Computed values

Crystal; System; Functional; Remark; Ti 3d AO contribution to the ionized MO (vertical ionization) [%]; Ti 4s AO contribution to the ionized MO (vertical ionization) [%]; Fraction of the vertically ionized orbital outside the occupied free-atom shells [%]; RMS radius of the orbital vacated by vertical ionization [angstrom]
gaseous Ti(OEt); name: ethoxotitanium; ωB97M-V//ωB97X-D3(BJ); a ground state's spin is unsure; 81; 9; 7; 1.2